Computed values

clean Co(0001) surface, surface Co atom (bonded to 9 Co, and to O of the adsorbate; 0.1 Å above the adsorbate-free surface's top heavy atom; one of 2 alike) beside intact adsorbed tBuCOOH, at a coverage of 1.19/nm² / r²SCAN ΔSCF on r²SCAN+rVV10 geometries (remark: its lab check passed, but had no case like this; its calibration, in a metal, may not carry over; about the mean of a spin-split line) / Co 2p3/2 BE (vs. EF, one-point calibration to experiment): 778.25 eV